Simulation summary

an O vacancy near the interface of amorphous La2O3 on amorphous HfO2, 2.3 Å into the amorphous La2O3 from interface 1, at a site bonded to 4 La
functional: HSE06
remark: one site in one model; shallow levels aren't counted; includes a wider rearrangement of the stack; a lower structure may be missing
equilibrium trap charge state with EF at Ev of a-La2O3: 2 e
stable charge state at the CBM of amorphous La2O3: -2 e

O vacancy in the vicinity of the a-SiO2/a-La2O3 interface, 0.8 Å deep in the a-La2O3 layer measured from interface 2, bonded to 3 La and 1 Si
functional: r²SCAN
remark: one site in one model; shallow levels aren't counted; the defect moves or rebonds away from this site; a nearby site is lower; a lower state of another sort isn't counted; a lower structure may be missing
equilibrium trap charge state with EF at Ev of a-La2O3: 2 e
stable charge state at the CBM of amorphous La2O3: 0.00 e